Simulation summary

Q: What does PBEsol give for the (110) surface of RuCo2Al in Fm-3m (6.1 Å film)?
A: The magnetic moment per atom is 0.9 μB/atom.

Q: What does HSE06 give for the (110) surface of AgCu$_3$ in P4/mmm, No. 123 (11.4 Å thin film)?
A: The work function Φ is 4.2 eV.

Task: estimate the HSE12 result for the (10$\bar{1}$0) surface of Sc$_3$PtGa$_2$Al$_3$ in P$\bar{6}$2m, No. 189 (5.8 Å thin film) (remark: doubtful: it includes the strain energy of another functional's geometry).
Answer: surface formation energy 1.9 J/m^2

Q: What does HISS give for the (100) surface of La$_4$SnSe$_3$ in I4/mmm, No. 139 (15.4 Å thin film)?
A: The density of states N(E) averaged over approximately E$_F$ ± 0.2 eV is 0.353 states/eV per atom.

Q: What does r2SCAN give for Zr$_3$TiCo$_2$Ni$_2$Ge$_4$ in Pm, No. 6?
A: The mean atomic volume is 15 Å³ per atom.

Q: What does mBEEF give for Ru substituting for Ir (next to 3 Al and 6 Th) in ThIrAl in P31m (1 in 9) (remark: doubtful: it includes the strain energy of another functional's geometry)?
A: The substitution energy E$_{sub}$ is 0.9 eV.

Task: estimate the LDA result for the (110) surface of KVCl$_6$ in F$\bar{4}$3m, No. 216 (6.8 Å thin film).
Answer: conduction band minimum below the vacuum level 6.3 eV

Q: What does PBEsol give for the (100) surface of rutile lead(IV) oxide (10.0 Å thin film)?
A: The valence band maximum below the vacuum level is 7.7 eV.

Q: What does optPBE-vdW give for La$_3$Bi$_2$Te in Immm, No. 71?
A: The density of states N(E) averaged over approximately E$_F$ ± 0.2 eV is 0.422 states/eV per atom.

Q: What does r2SCAN give for PtCoGe in P3m1 (remark: doubtful: it relaxed to a cell whose proportions differ from the given one's by over 8%)?
A: The compression modulus is 151 GPa.

Task: estimate the HSE06 result for Ti$_4$Mo$_3$ in Cm, No. 8.
Answer: density of states N(E) averaged over approximately E$_F$ ± 0.2 eV 0.776 states/eV per atom

Task: estimate the r²SCAN+SOC result for BaAgCuS$_2$ in Cmme, No. 67 (remark: doubtful).
Answer: electron band mass 0.52 m₀

Q: What does PBEsol give for Ti$_3$TaIn$_2$ in P$\bar{3}$m1, No. 164?
A: The min. optical phonon freq. at Γ (imag. as negative) is 95.83 1/cm.

Task: estimate the HSE06 result for Ga$_4$AsSb$_3$ in Cm, No. 8.
Answer: lattice parameter a 14.77 Å, lattice constant b 8.527 Å, unit cell dimension c 7.369 Å and angle between the a and c axes of the conventional cell 109.5 degrees

In experiments on CdO (Fm-3m), the optical gap is 2.29 eV (polycrystal, direct, Burstein-shifted, electron concentration 0.9 to 1.6e20 cm-3, photocurrent quantum yield spectra).
Task: estimate the HSE06 result for cadmium(II) oxide in P6$_3$/mmc, No. 194.
Answer: calculated bandgap 1.1 eV

Q: What does r2SCAN give for Ru$_2$TaNbC$_3$ in P$\bar{1}$, No. 2?
A: The mean Nb–neighbor distance (5 nearest neighbors) is 2.232 Å.

Q: What does BEEF-vdW give for the (10-10) surface of Na3Ba3AsSb2 in P-62m (14.4 Å film) (remark: doubtful: it includes the strain energy of another functional's geometry)?
A: The surface formation energy is 0.6 J/m^2.

Q: What does r²SCAN+SOC give for PtAu3 in I4/mmm?
A: The density of states N(E) averaged over approximately E$_F$ ± 0.2 eV is 0.254 states/eV per atom.

Task: estimate the PET-OMat-S (machine-learned potential) result for Sc$_6$Te$_4$S in C2/m, No. 12.
Answer: Debye temperature (elastic) 272.9 K

Q: What does PET-OMat-S (machine-learned potential) give for Sc$_4$BiTe$_3$ in I4/mmm, No. 139?
A: The compression modulus is 61 GPa.

Task: estimate the PET-OMAD-S (machine-learned potential) result for RuCuAl$_4$ in P4/nbm, No. 125.
Answer: compression modulus 92 GPa

Q: What does r2SCAN give for a $\mathrm{V_{N}}^{0}$ center (next to 5 Sc and 1 Y) in YSc$_7$N$_8$ in Fm$\bar{3}$m, No. 225 (cell size N$_{atoms}$ = 32)?
A: The average outward displacement of the defect's nearest neighbors is 0.067 Å and the displacement d$_{max}$ of the most displaced host atom is 0.075 Å.

Q: What does optB88-vdW give for the (010) surface of InGaAl3P5 in Imm2 (7.8 Å film)?
A: The calculated direct band gap is 1.808 eV.

Task: estimate the r2SCAN result for La$_4$Al$_2$O in I4/mmm, No. 139.
Answer: second-order elastic constant C$_{33}$ 66.28 GPa, second-order elastic constant C$_{44}$ 13.58 GPa, ν$_{VRH}$ 0.317, longitudinal sound velocity v$_l$ (polycrystalline) 4.053 km s⁻¹, polycrystalline transverse sound velocity 2.098 km s⁻¹ and Debye temperature (elastic) 227.9 K

Q: What does r2SCAN give for a $\mathrm{Fe_{Cu}}$ center (4-fold site) in SrCu$_7$O$_{12}$ in Im$\bar{3}$, No. 204 (1 in every 14 substituted)?
A: The density of states N(E) averaged over approximately E$_F$ ± 0.4 eV is 0.393 states/eV per atom, the spin polarization near the Fermi level is -0.24 %, the net μ$_{spin}$ per cell is 3.524 μ_B and the highest spin magnetic moment among all atomic sites is 3.173 μ_B.

Q: What does r2SCAN give for a $\mathrm{V_{Pt}}^{0}$ center in RuPtO$_4$ in I4$_1$md, No. 109 (cell size N$_{atoms}$ = 24)?
A: The density of states N(E) averaged over approximately E$_F$ ± 0.4 eV is 0.523 states/eV per atom.

Task: estimate the SevenNet-0 (machine-learned potential) result for a $\mathrm{V_{N}}^{0}$ center (next to 2 In, 3 Sc and 1 Y) in YSc$_4$InN$_6$ in Pm, No. 6 (vs. pure elements, 24 atoms/cell).
Answer: E$_f$ 2.6 eV

Task: estimate the r²SCAN+SOC result for a (0001) surface slab of dihafnium selenide (thickness ~12 Å, Ti replacing the outermost Hf atoms).
Answer: magnetic moment per atom 0.4 μB/atom

Q: What does PET-OMat-S (machine-learned potential) give for a $\mathrm{Hf_{Cr}}$ center in MoSi2-type Cr$_2$Al (1 in every 18 substituted)?
A: The substitution energy E$_{sub}$ is 1.1 eV.

Task: estimate the PBEsol result for MgCd$_7$Te$_8$ in Cm, No. 8.
Answer: calculated largest eigenvalue gap in the neighborhood of the Fermi level 0.766 eV and calculated ε(lowest unoccupied) − ε(highest occupied) 0.766 eV

Q: What does HSE12s give for the (010) surface of CaNi2In2 in C2/m (7.9 Å film) (remark: doubtful: it includes the strain energy of another functional's geometry)?
A: The surface formation energy is 1.0 J/m^2.

Task: estimate the HISS result for a neutral Hf vacancy (site 1 of 2) in Hf2Ta2SSe7 in P3m1 (36-atom cell).
Answer: density of states N(E) averaged over approximately E$_F$ ± 0.4 eV 0.337 states/eV per atom